First-principles data

crystal & space group & method & remark & result \\
\hline
CoAl$_{3}$O$_{6}$ & R3 & r2SCAN+rVV10 & - & formation energy -2.85 eV per atom \\
Na$_{2}$PrAsSeS$_{3}$ & P2$_{1}$ & DFT-HSE06 & 4f levels left out & calculated band gap 1.97 eV \\
Ga$_{4}$GeTe$_{2}$Se$_{2}$ & C2 & r2SCANh & - & calculated least direct gap 1.87 eV; density 5.25 g/cm³ \\
yttrium titanium tantalate & P312 & DFT-r2SCAN & - & density 6.14 g/cm³; cohesive energy 7.21 eV/atom \\